First-principles data

Compound & Symmetry & System & Method & Remark & Result & measured \\
\hline
LuLaSi2 & Amm2 & - & PET-OMat-S (machine-learned potential) & without LO-TO splitting & highest Γ-point phonon frequency 317 cm⁻¹ & - \\
AlRh2Fe & P4/mmm & - & DFT (PBEsol) & - & B0 218 GPa & - \\
baddeleyite-type hafnium(IV) oxide & - & [010]–[001] shear strain: +3% & LMBJ & - & CBM effective mass 1.54 mₑ & - \\
4H-ZnS & P63mc & - & HSE06@PBE & - & calculated Eg^dir 3.437 eV & band gap = 3.85 eV (4H) \\